Relaxed structures from a DFT study of randomly placed Re atoms on Mo sites in Mo (Im-3m); 25.0 per 100 lattice sites

They can include metastable forms, forms that only their symmetry keeps from distorting, and reference structures, such as a clean host or a free molecule. Many lattices were held, and may come from another functional. Learned potentials proposed many of the starting structures, and made any amorphous part.

A periodic cell (150 Mo and 50 Re atoms), relaxed in PBEsol with the lattice free:
200
Lattice="-3.1162 -6.2321 -12.4502 3.1145 -12.4562 6.2217 -13.992 -1.5546 4.6596" pbc="T T T"
Re -4.684 -7.79 -10.883
Re -3.12 -9.358 -9.338
Mo -6.221 -9.35 -9.333
Mo -6.228 -6.212 -9.33
Mo -3.11 -6.229 -9.338
Mo -1.549 -14.005 -7.782
Mo -7.78 -10.904 -7.79
Mo -4.66 -10.905 -7.773
Mo -1.54 -10.889 -7.773
Mo -13.981 -7.783 -7.79
Re -10.884 -7.775 -7.794
Mo -7.785 -7.777 -7.805
Mo -4.652 -7.777 -7.787
Mo -4.655 -4.656 -7.769
Mo -6.23 -15.58 -6.249
Mo -3.112 -15.563 -6.217
Mo -12.437 -12.469 -6.236
Mo -9.32 -12.452 -6.225
Mo -6.216 -12.433 -6.23
Mo -3.103 -12.447 -6.211
Re -15.566 -9.347 -6.236
Mo -12.453 -9.345 -6.224
Mo -9.32 -9.35 -6.237
Re -6.226 -9.325 -6.248
Mo -3.119 -9.33 -6.234
Mo -12.43 -6.214 -6.216
Mo -9.306 -6.232 -6.235
Re -6.232 -6.207 -6.247
Re -3.099 -6.209 -6.245
Mo -7.778 -17.138 -4.691
Mo -4.666 -17.119 -4.689
Mo -1.558 -17.131 -4.674
Mo -13.971 -14.023 -4.675
Re -10.864 -14.012 -4.679
Re -7.776 -14.023 -4.67
Re -4.693 -14.017 -4.663
Mo -1.565 -14.014 -4.668
Mo -14.006 -10.918 -4.677
Mo -10.892 -10.906 -4.686
Mo -7.775 -10.909 -4.677
Mo -4.668 -10.883 -4.652
Mo -1.559 -10.898 -4.661
Mo -13.995 -7.785 -4.692
Mo -10.875 -7.793 -4.676
Mo -7.768 -7.79 -4.684
Re -4.669 -7.763 -4.681
Mo -1.569 -7.786 -4.694
Mo -7.758 -4.667 -4.664
Re -4.646 -4.702 -4.666
Mo -1.57 -4.664 -4.664
Mo -9.331 -18.66 -3.11
Mo -6.221 -18.675 -3.13
Mo -12.415 -15.574 -3.135
Re -9.324 -15.579 -3.093
Mo -6.24 -15.586 -3.127
Mo -3.119 -15.558 -3.1
Mo 0.006 -15.569 -3.117
Re -3.107 -12.452 -3.114
Mo -0.002 -12.454 -3.13
Mo -12.423 -12.44 -3.114
Re -9.326 -12.449 -3.11
Mo -6.233 -12.439 -3.131
Mo -9.345 -9.369 -3.115
Re -15.528 -9.348 -3.146
Re -12.46 -9.335 -3.116
Mo -6.235 -9.335 -3.133
Mo -3.097 -9.345 -3.11
Re -0.003 -9.346 -3.123
Mo -15.531 -6.238 -3.138
Re -12.458 -6.229 -3.129
Mo -9.327 -6.244 -3.12
Mo -6.23 -6.226 -3.131
Re -3.085 -6.248 -3.103
Re -6.238 -3.109 -3.118
Mo -3.111 -3.126 -3.11
Mo -13.995 -17.123 -1.567
Mo -10.888 -17.127 -1.554
Mo -4.669 -17.098 -1.569
Re -13.978 -14.014 -1.559
Mo -10.872 -14.007 -1.575
Re -7.756 -14.016 -1.565
Re -4.708 -13.996 -1.576
Mo -1.561 -14.009 -1.571
Mo -13.998 -10.909 -1.554
Mo -7.75 -10.907 -1.55
Mo -14.007 -7.78 -1.558
Re -10.888 -7.762 -1.558
Mo -7.8 -7.787 -1.564
Mo -4.673 -7.811 -1.582
Mo -1.541 -7.805 -1.562
Mo -14.009 -4.664 -1.574
Re -10.88 -4.703 -1.573
Mo -7.8 -4.671 -1.567
Mo -4.68 -4.693 -1.589
Mo -1.562 -4.686 -1.554
Mo -7.769 -17.129 -1.544
Mo -10.881 -10.875 -1.549
Re -4.661 -10.905 -1.547
Re -1.55 -10.904 -1.548
Mo -1.568 -1.562 -1.526
Mo -12.441 -18.696 -0.027
Mo -12.43 -15.573 -0.021
Re -9.318 -15.574 0.012
Mo -6.2 -15.578 0.008
Re -3.103 -15.561 0.002
Re 0.015 -15.574 -0.014
Mo -9.319 -12.465 -0.009
Mo -6.203 -12.45 -0.001
Re -3.096 -12.492 -0.003
Mo -0.005 -12.49 -0.007
Mo -12.439 -12.442 -0.006
Re -3.101 -9.354 0
Mo -12.455 -9.318 -0.014
Mo -9.321 -9.346 0.012
Mo -6.22 -9.337 -0.005
Mo -0.01 -9.349 0.001
Mo -3.115 -6.258 -0.014
Re -12.478 -6.192 -0.009
Mo -9.334 -6.216 0.006
Mo -6.231 -6.229 -0.02
Mo -0.001 -6.228 0.002
Re -9.336 -3.118 -0.001
Mo -6.244 -3.115 -0.02
Mo -3.127 -3.131 -0.004
Mo -0.008 -3.112 0.013
Mo -10.89 -17.123 1.543
Mo -10.892 -13.993 1.538
Mo -7.765 -14.011 1.536
Mo -4.674 -14.003 1.549
Mo -7.769 -10.9 1.55
Re -4.666 -10.897 1.544
Re 1.549 -10.902 1.55
Mo -13.996 -7.792 1.547
Re -10.891 -7.778 1.532
Mo -4.678 -7.792 1.549
Mo -10.889 -4.689 1.544
Mo -4.664 -4.678 1.538
Mo -7.753 -17.141 1.566
Mo -1.528 -14.053 1.57
Mo 1.578 -14.015 1.564
Mo -10.891 -10.88 1.553
Mo -1.534 -10.912 1.556
Mo -7.787 -7.777 1.565
Mo -1.544 -7.779 1.562
Mo -14.007 -4.657 1.569
Mo -7.776 -4.662 1.555
Mo -1.562 -4.667 1.555
Re -7.766 -1.544 1.556
Re -4.659 -1.545 1.553
Mo -12.433 -15.566 3.087
Re -9.325 -15.576 3.085
Mo -6.218 -15.573 3.108
Mo -9.336 -12.463 3.112
Mo -6.215 -12.456 3.102
Mo -3.089 -12.468 3.08
Mo 0.026 -12.472 3.117
Mo -12.466 -12.447 3.107
Re -9.33 -9.355 3.119
Re -12.444 -9.342 3.099
Mo -6.232 -9.34 3.112
Mo -3.105 -9.346 3.093
Mo 0.008 -9.334 3.111
Mo -12.447 -6.233 3.09
Mo -9.323 -6.239 3.108
Mo -6.217 -6.226 3.112
Mo -3.105 -6.231 3.107
Mo 0.017 -6.216 3.119
Mo -12.433 -3.115 3.108
Mo -9.323 -3.114 3.107
Mo -6.212 -3.118 3.096
Mo -7.757 -14.04 4.647
Mo -7.763 -10.917 4.648
Mo -4.656 -10.919 4.631
Re -1.541 -10.897 4.649
Mo -10.88 -7.785 4.646
Mo -10.888 -14.02 4.664
Re -4.669 -14.005 4.66
Mo -1.558 -14.016 4.679
Mo -10.896 -10.911 4.658
Mo 1.552 -10.89 4.655
Mo -7.777 -7.776 4.685
Mo -4.668 -7.792 4.68
Mo -1.549 -7.782 4.688
Mo -10.886 -4.677 4.657
Mo -7.776 -4.657 4.664
Re -9.315 -15.562 6.207
Re -9.328 -12.475 6.214
Mo -6.236 -12.461 6.223
Mo -3.108 -12.454 6.198
Mo 0.006 -12.443 6.222
Re -9.327 -9.379 6.199
Mo -6.227 -9.354 6.225
Mo -12.421 -9.338 6.201
Mo -12.437 -6.223 6.208
Re -10.882 -14.013 7.791
Mo -7.76 -14.015 7.783
Mo -10.882 -10.913 7.774
Mo -7.772 -10.894 7.767
Re -9.318 -12.445 9.321
Mo -10.875 -14.003 10.872

A periodic cell (150 Mo and 50 Re atoms), relaxed in PBEsol with the lattice free:
200
Lattice="-0.0015 -6.2246 -12.4394 -12.453 -6.2282 3.1101 -6.2215 12.4466 -6.2192" pbc="T T T"
Re -7.777 4.684 -17.088
Mo -6.215 3.109 -15.571
Mo -6.199 6.236 -15.554
Mo -6.224 0.005 -15.54
Mo -12.433 3.115 -15.543
Mo -9.329 3.127 -15.545
Mo -17.12 -1.568 -13.992
Re -14.014 -1.582 -14
Mo -10.91 -1.559 -13.994
Mo -7.785 -1.567 -13.998
Mo -4.664 -1.553 -13.989
Mo -17.109 1.546 -14.007
Mo -13.989 1.54 -14.001
Re -10.888 1.536 -14
Mo -7.8 1.569 -14.009
Mo -4.68 1.565 -14.005
Mo -10.874 4.659 -13.99
Re -7.761 4.685 -14.002
Re -4.675 4.673 -13.995
Mo -6.23 3.099 -12.454
Mo -15.562 -6.221 -12.436
Re -12.447 -6.222 -12.42
Re -15.569 -3.124 -12.445
Mo -12.466 -3.117 -12.421
Mo -9.353 -3.124 -12.434
Mo -6.232 -3.119 -12.443
Mo -3.115 -3.124 -12.45
Re -15.563 0.011 -12.45
Mo -12.467 -0.005 -12.443
Mo -9.323 -0.006 -12.449
Re -6.232 0.003 -12.435
Mo -3.123 0.012 -12.449
Mo -15.548 3.105 -12.435
Re -12.459 3.114 -12.447
Mo -9.353 3.125 -12.438
Mo -9.349 6.242 -12.449
Mo -6.22 6.233 -12.435
Mo -6.235 9.332 -12.407
Mo -14 -7.785 -10.871
Mo -10.883 -7.804 -10.878
Re -7.783 -7.781 -10.887
Mo -4.66 -7.782 -10.873
Mo -14.004 -4.67 -10.874
Mo -10.889 -4.667 -10.862
Mo -7.787 -4.682 -10.874
Mo -4.671 -4.662 -10.889
Mo -1.555 -4.661 -10.876
Mo -14.031 -1.566 -10.896
Mo -7.768 -1.565 -10.885
Re -4.654 -1.559 -10.891
Re -1.572 -1.564 -10.879
Mo -10.898 -1.543 -10.881
Mo -13.994 1.548 -10.88
Re -10.89 1.545 -10.914
Mo -17.103 1.552 -10.867
Mo -7.801 1.571 -10.898
Mo -4.674 1.563 -10.892
Mo -13.999 4.675 -10.879
Re -10.885 4.682 -10.891
Re -7.78 4.686 -10.921
Mo -4.685 4.676 -10.889
Re -7.789 7.758 -10.873
Mo -9.325 -9.355 -9.324
Mo -12.452 -9.349 -9.334
Mo -12.453 -6.223 -9.319
Mo -9.349 -6.23 -9.311
Mo -6.224 -6.225 -9.33
Mo -3.105 -6.205 -9.322
Mo -15.565 -3.106 -9.345
Re -12.457 -3.107 -9.319
Mo -9.344 -3.107 -9.31
Mo -6.224 -3.103 -9.327
Mo -3.107 -3.124 -9.317
Mo -15.561 -0.003 -9.334
Mo -12.453 0.003 -9.33
Mo -9.319 0.009 -9.332
Re -6.226 0.018 -9.34
Mo -3.122 0.002 -9.333
Mo -15.547 3.107 -9.322
Re -12.435 3.101 -9.346
Re -9.36 3.115 -9.335
Mo -6.252 3.113 -9.338
Mo -12.452 6.194 -9.316
Mo -9.341 6.199 -9.325
Mo -6.236 6.231 -9.307
Re -6.237 9.341 -9.316
Mo -10.911 -7.793 -7.776
Mo -7.782 -7.781 -7.789
Mo -14.015 -4.679 -7.768
Mo -10.895 -4.661 -7.754
Mo -7.788 -4.67 -7.761
Mo -4.679 -4.669 -7.767
Mo -1.541 -4.664 -7.756
Mo -14.02 -1.558 -7.774
Mo -7.768 -1.56 -7.77
Mo -4.65 -1.55 -7.793
Re -1.558 -1.56 -7.775
Mo -10.896 -1.541 -7.771
Re -17.11 1.545 -7.761
Re -10.902 1.544 -7.785
Mo -14.013 1.557 -7.767
Mo -7.797 1.553 -7.778
Mo -4.669 1.571 -7.782
Mo -17.119 4.648 -7.762
Re -14.014 4.672 -7.772
Mo -10.911 4.659 -7.774
Mo -7.79 4.662 -7.796
Mo -4.665 4.68 -7.771
Re -10.886 7.756 -7.768
Mo -7.794 7.778 -7.775
Re -4.672 7.782 -7.791
Mo -12.439 -9.338 -6.205
Re -12.449 -6.23 -6.227
Re -9.342 -6.248 -6.221
Mo -6.243 -6.235 -6.225
Mo -15.561 -3.112 -6.223
Mo -12.439 -3.126 -6.225
Re -9.328 -3.12 -6.212
Mo -6.218 -3.112 -6.213
Re -3.127 -3.122 -6.211
Mo -15.574 -0.001 -6.21
Mo -12.458 -0.012 -6.211
Mo -9.317 -0.014 -6.221
Re -6.217 0 -6.237
Mo -3.125 0.009 -6.228
Mo -15.577 3.119 -6.208
Mo -12.465 3.12 -6.237
Mo -9.342 3.116 -6.235
Mo -6.224 3.118 -6.231
Mo -3.104 3.124 -6.211
Re -15.55 6.217 -6.222
Mo -12.455 6.234 -6.214
Mo -9.325 6.22 -6.22
Re -6.238 6.222 -6.223
Mo -9.332 9.34 -6.231
Re -6.247 9.319 -6.233
Mo -6.222 12.43 -6.222
Mo -13.991 -4.685 -4.663
Re -10.883 -4.675 -4.661
Mo -14.011 -1.574 -4.653
Mo -10.894 -1.571 -4.662
Mo -4.658 -1.552 -4.665
Re -1.558 -1.546 -4.683
Mo -10.897 1.549 -4.69
Mo -14.02 1.55 -4.666
Mo -7.778 1.551 -4.671
Mo -4.663 1.578 -4.67
Mo -14.022 4.662 -4.654
Mo -10.896 4.674 -4.671
Mo -7.764 4.669 -4.666
Re -4.656 4.671 -4.653
Mo -13.995 7.779 -4.663
Re -7.807 7.782 -4.656
Mo -4.686 7.76 -4.688
Mo -10.897 -7.779 -4.65
Re -7.778 -4.676 -4.648
Mo -4.673 -4.685 -4.646
Mo -7.77 -1.57 -4.644
Re -17.113 4.673 -4.65
Re -10.876 7.777 -4.647
Mo -12.452 -6.229 -3.115
Mo -9.343 -6.235 -3.109
Re -12.455 -3.119 -3.12
Mo -9.344 -3.125 -3.11
Mo -6.209 -3.119 -3.095
Mo -3.099 -3.111 -3.114
Re -15.564 0.002 -3.105
Mo -12.462 -0.013 -3.104
Mo -9.349 -0.007 -3.115
Mo -6.219 0.003 -3.118
Mo -3.106 0.015 -3.115
Mo -15.586 3.093 -3.101
Mo -12.46 3.094 -3.113
Mo -9.344 3.105 -3.12
Mo -6.22 3.111 -3.109
Re -3.096 3.11 -3.098
Mo -15.562 6.209 -3.105
Mo -12.453 6.218 -3.113
Mo -9.33 6.208 -3.11
Mo -14.005 -4.673 -1.56
Mo -10.885 -4.685 -1.563
Mo -7.77 -4.668 -1.566
Mo -10.903 -1.564 -1.551
Re -7.789 -1.56 -1.555
Mo -4.669 -1.551 -1.556
Mo -1.554 -1.542 -1.559
Mo -7.792 1.537 -1.557
Mo -10.905 1.556 -1.561
Mo -4.669 1.558 -1.564
Mo -1.531 1.551 -1.555
Re -14.006 -1.559 -1.539
Mo -14.012 1.54 -1.55
Mo -12.438 -6.236 -0.004
Mo -12.443 -3.124 -0.008
Mo -9.325 -3.139 -0.006
Re -6.207 -3.116 0.003
Mo -9.347 -0.016 0.006
Mo -6.227 -0.016 -0.003
Mo -3.114 0.002 -0.003
Re -10.883 -4.685 1.557

A periodic cell (150 Mo and 50 Re atoms), relaxed in PBEsol with the lattice free:
200
Lattice="0 12.4355 6.216 0.0003 6.2207 -12.4377 -15.5606 -0.0002 0.0004" pbc="T T T"
Mo -6.223 6.227 -12.428
Mo -14.013 7.773 -10.879
Mo -10.897 7.763 -10.89
Mo -7.762 7.777 -10.905
Re -4.675 7.787 -10.9
Mo -1.564 7.791 -10.864
Re -15.556 6.219 -9.349
Mo -12.466 6.205 -9.337
Mo -9.336 6.2 -9.335
Mo -6.217 6.216 -9.326
Mo -3.1 6.239 -9.34
Mo -12.455 9.322 -9.336
Mo -9.325 9.314 -9.345
Mo -6.214 9.33 -9.332
Mo -0.015 9.329 -9.325
Re -3.105 9.374 -9.339
Mo -12.469 12.436 -9.31
Mo -9.338 12.439 -9.319
Re -3.107 12.44 -9.321
Re 0.001 12.418 -9.325
Mo -6.207 12.455 -9.317
Mo -14.004 4.658 -7.771
Re -10.91 4.665 -7.757
Mo -7.788 4.675 -7.777
Mo -4.655 4.672 -7.781
Re -1.545 4.668 -7.772
Re -14.019 7.773 -7.773
Mo -10.911 7.762 -7.779
Mo -7.777 7.778 -7.783
Mo -4.65 7.782 -7.79
Re -1.546 7.754 -7.756
Mo -13.995 10.86 -7.764
Re -10.894 10.868 -7.786
Mo -7.797 10.892 -7.771
Mo -4.686 10.894 -7.759
Mo -1.548 10.877 -7.772
Mo -14.028 13.977 -7.759
Mo -10.907 13.983 -7.761
Mo -7.786 14.01 -7.769
Re -1.537 13.999 -7.773
Mo -4.667 14.015 -7.75
Mo -12.458 3.111 -6.209
Mo -6.214 3.109 -6.212
Mo -0.002 3.11 -6.209
Mo -15.558 6.215 -6.212
Mo -12.464 6.225 -6.216
Mo -9.331 6.22 -6.229
Mo -6.214 6.213 -6.222
Mo -3.108 6.217 -6.214
Mo -12.456 9.335 -6.215
Mo -9.338 9.323 -6.22
Mo -6.222 9.323 -6.223
Mo -3.108 9.338 -6.236
Re 0.001 9.328 -6.21
Mo -15.547 12.42 -6.213
Re -12.452 12.427 -6.203
Mo -9.347 12.446 -6.196
Mo -6.233 12.447 -6.217
Mo -3.108 12.438 -6.239
Mo -12.447 15.538 -6.225
Mo -15.557 15.564 -6.229
Mo -9.332 15.555 -6.211
Mo -6.224 15.558 -6.218
Mo -3.117 15.551 -6.23
Mo -13.989 4.665 -4.656
Re -10.89 4.66 -4.672
Mo -7.791 4.667 -4.669
Mo -4.673 4.651 -4.661
Mo -1.558 4.663 -4.668
Mo -14.01 7.786 -4.663
Mo -10.893 7.756 -4.668
Mo -7.772 7.774 -4.664
Mo -4.669 7.784 -4.667
Mo -1.565 7.773 -4.655
Mo -14.009 10.886 -4.652
Mo -10.882 10.873 -4.679
Mo -7.769 10.88 -4.665
Re -4.681 10.895 -4.664
Mo -1.576 10.883 -4.664
Re -14.022 13.997 -4.663
Mo -7.773 13.993 -4.655
Re -4.667 13.983 -4.655
Mo -1.555 13.996 -4.677
Mo -13.994 17.091 -4.672
Re -10.902 17.097 -4.657
Mo -7.788 17.107 -4.679
Mo -4.673 17.106 -4.683
Mo -1.56 17.102 -4.674
Mo -10.904 14.008 -4.645
Mo -15.559 3.102 -3.115
Mo -12.441 3.117 -3.107
Mo -9.313 3.122 -3.106
Re -6.227 3.126 -3.113
Mo -3.123 3.103 -3.098
Re -15.552 6.216 -3.12
Mo -12.459 6.229 -3.107
Mo -9.337 6.232 -3.112
Mo -6.217 6.21 -3.118
Mo -3.102 6.202 -3.098
Mo -12.44 9.337 -3.119
Re -9.334 9.341 -3.106
Mo -6.232 9.324 -3.104
Mo -3.119 9.326 -3.113
Mo 0.001 9.324 -3.12
Mo -15.544 12.432 -3.111
Re -12.424 12.43 -3.131
Re -9.349 12.441 -3.101
Mo -6.244 12.44 -3.101
Mo -3.104 12.444 -3.118
Mo -12.434 15.534 -3.123
Re -9.319 15.528 -3.108
Mo -15.557 15.571 -3.129
Mo -6.231 15.551 -3.109
Mo -3.119 15.559 -3.124
Re -7.763 1.525 -1.572
Re -4.685 1.523 -1.564
Mo -1.575 1.54 -1.559
Mo -14.009 1.554 -1.562
Mo -10.875 1.566 -1.579
Mo -13.997 4.669 -1.552
Re -10.9 4.677 -1.562
Mo -7.789 4.666 -1.551
Mo -1.541 4.669 -1.56
Mo -7.781 7.768 -1.553
Mo -4.657 7.766 -1.558
Re -14.009 10.884 -1.556
Mo -10.913 10.889 -1.551
Mo -4.661 10.882 -1.563
Mo -1.547 10.879 -1.551
Re -14.014 13.998 -1.573
Re -1.529 14.012 -1.574
Mo -4.67 4.646 -1.545
Mo -14.02 7.796 -1.546
Mo -10.902 7.774 -1.549
Re -1.549 7.781 -1.54
Mo -7.783 10.871 -1.547
Re -10.93 14.027 -1.522
Mo -7.787 13.993 -1.527
Mo -4.653 13.991 -1.55
Re -15.552 0 -0.001
Mo -9.343 0.012 -0.005
Mo -3.088 0.019 0.01
Mo -12.433 3.1 -0.006
Re -9.323 3.111 -0.003
Mo -6.226 3.119 -0.022
Re -3.111 3.122 0.001
Mo -0.002 3.092 -0.001
Mo -15.559 6.209 -0.012
Mo -12.454 6.214 0.01
Mo -9.329 6.22 0.009
Mo -6.217 6.224 -0.009
Re -3.116 6.199 -0.002
Mo -12.441 9.332 0.008
Mo -9.322 9.333 -0.002
Re -6.22 9.321 -0.004
Mo -3.128 9.314 0.009
Mo -0.003 9.345 0.004
Re -15.554 12.437 0.011
Mo -12.451 12.433 -0.017
Re -9.34 12.418 -0.023
Mo -6.225 12.422 -0.01
Mo -3.096 12.426 -0.014
Mo -9.314 15.542 -0.013
Mo -3.114 15.539 0
Mo -1.558 4.688 1.541
Mo -4.655 7.758 1.55
Re -4.671 10.893 1.547
Mo -13.99 13.988 1.534
Re -10.878 14.014 1.542
Mo -1.571 13.985 1.54
Mo -14.002 4.657 1.553
Mo -10.888 4.661 1.551
Mo -7.768 4.676 1.563
Re -4.687 4.666 1.562
Mo -14.029 7.775 1.559
Mo -10.904 7.77 1.565
Mo -7.77 7.785 1.557
Re -1.541 7.763 1.552
Mo -14.004 10.879 1.551
Mo -10.894 10.89 1.558
Mo -7.77 10.89 1.568
Mo -1.572 10.857 1.556
Re -7.774 13.984 1.558
Re -4.683 13.971 1.558
Mo -12.462 9.319 3.116
Mo -9.329 9.333 3.108
Mo -6.197 9.331 3.104
Re -3.121 9.29 3.107
Re -0.002 9.337 3.102
Mo -12.455 12.434 3.095
Mo -9.343 12.436 3.09
Mo -6.222 12.433 3.091
Mo -3.094 12.411 3.097
Mo 0.001 12.423 3.101
Mo -14.014 10.873 4.664
Mo -10.887 10.881 4.673
Re -7.769 10.887 4.661
Re -4.673 10.91 4.664
Re -1.58 10.871 4.664
Mo -12.459 12.433 6.208
